According to r²SCAN, Fe2TcGa [I4/mmm] has a magnetisation μ_0M computed with the r²SCAN functional of 0.00 T.
At the r²SCAN level, ordered CoGa₀.₅Al₀.₅ [P4/mmm, #123] shows a magnetisation μ_0M computed with the r²SCAN functional of 0.00 T.
At the r²SCAN level, L10 NiPt shows a magnetisation μ_0M computed with the r²SCAN functional of 0.58 T, an anisotropy field μ0H_A (self-consistent r2SCAN) of 14.1 T, a (BH)max upper limit (r2SCAN, self-consistent) of 67 kJ/m³ and a hardness parameter κ from self-consistent r2SCAN calculations of 3.49.
At the r²SCAN level, Al₂B₂Fe₃ [Cmmm, #65] shows a magnetisation μ_0M computed with the r²SCAN functional of 0.00 T.
At the r²SCAN level, Ce₃Fe₂Ni₇ [R3̄m, #166] shows a magnetisation μ_0M computed with the r²SCAN functional of 0.31 T.
At the r²SCAN level, Fe6CoSi [P4/mmm] shows a magnetisation μ_0M computed with the r²SCAN functional of 2.17 T, an anisotropy field μ0H_A (self-consistent r2SCAN) of 0.3 T, a (BH)max upper limit (r2SCAN, self-consistent) of 491 kJ/m³ and a hardness parameter κ from self-consistent r2SCAN calculations of 0.28.
At the r²SCAN level, GdTe₂ [P4/nmm, #129] shows a magnetisation μ_0M computed with the r²SCAN functional of 0.00 T.
At the r²SCAN level, ilmenite-type MgMnO₃ shows a magnetisation μ_0M computed with the r²SCAN functional of 0.00 T.